{"formula": "tetragonal Ga₂SiS", "sg": "No. 122", "xc": "hybrid DFT (HSE06)", "computed least direct gap [eV]": 2.18, "computed band gap with spin-orbit coupling [eV]": 2.07, "density [g/cm³]": 3.82, "energy above competing phases [meV/atom]": 60}
{"formula": "NaAu4In2", "sg": "I4/mcm", "xc": "DFT (r2SCAN)", "formation energy [eV/atom]": -0.32}
{"formula": "hexagonal GaSrGe", "sg": "No. 194", "xc": "DFT (r2SCAN)", "volume [Å³/atom]": 24.9}
{"formula": "rhombohedral FeBiO₃", "xc": "hybrid DFT (HSE06)", "computed least direct gap [eV]": 3.57, "density [g/cm³]": 8.27, "energy above competing phases [meV/atom]": 25, "expt.": "density = 8.37 g/cm³"}
{"formula": "La2BC", "sg": "C2/m", "xc": "DFT (r2SCAN)", "magnetic moment [μB/atom]": 0.00}
{"formula": "tetragonal SnCaSe₂", "sg": "No. 123", "xc": "r2SCAN+rVV10", "bulk modulus [GPa]": 55}
{"formula": "monoclinic Ga₂CuAgTe₂Se₂ (110)", "sg": "No. 5", "xc": "r2SCAN+rVV10", "surface energy [J/m2]": 0.44}
{"formula": "In2GeS", "sg": "P-4m2", "xc": "r2SCAN+rVV10", "formation energy [eV/atom]": -0.30}
{"formula": "Lu2ZnSe4", "sg": "Fd-3m", "xc": "DFT (r2SCAN)", "magnetic moment [μB/atom]": 0.00}
{"formula": "half-Heusler MgPtSb", "sg": "F-43m", "xc": "DFT (r2SCAN)", "magnetic moment [μB/atom]": 0.00}
{"formula": "monoclinic CuIrLa₂", "sg": "No. 11", "xc": "DFT (r2SCAN)", "magnetic moment [μB/atom]": 0.00}
{"formula": "monoclinic MgP₄", "sg": "No. 14", "case": "gap: HSE06, wavelength: 589, thickness: 500", "xc": "r2SCAN with independent particles and HSE06's gap, where absorption reaches 1 per μm", "remark": "by direct transitions alone, 0.68 eV above the indirect gap", "photon energy at which absorption reaches 1 per μm [eV]": 1.81}
{"formula": "triclinic Hg₂CsBr₄", "sg": "No. 1", "xc": "r2SCAN+rVV10", "formation energy [eV/atom]": -0.93}
{"formula": "monoclinic ordered AgIn₀.₅Ga₀.₅TeSe", "sg": "No. 5", "xc": "r2SCAN+rVV10, harmonic", "lowest optical phonon at Γ (negative if imaginary) by r2SCAN [cm⁻¹]": 17, "highest phonon at Γ without the LO shift by r2SCAN [cm⁻¹]": 228, "lowest phonon among the waves that double the cell (negative if imaginary) by r2SCAN [cm⁻¹]": 18, "most imaginary phonon (negative, or 0 if there is none) by r2SCAN [cm⁻¹]": 0, "top of the phonon spectrum by r2SCAN [cm⁻¹]": 241, "mean phonon frequency by r2SCAN [cm⁻¹]": 119}
{"formula": "Rh4ZnSi2", "sg": "P4/mmm", "xc": "linear response in r2SCAN", "electron-phonon coupling λ": 0.18}
{"formula": "tetragonal MgLaGeSi", "sg": "No. 141", "xc": "DFT (r2SCAN)", "density [g/cm³]": 4.96, "energy above competing phases [meV/atom]": -23, "cohesive energy [eV/atom]": 4.24, "states at Fermi level [per eV per atom]": 0.21}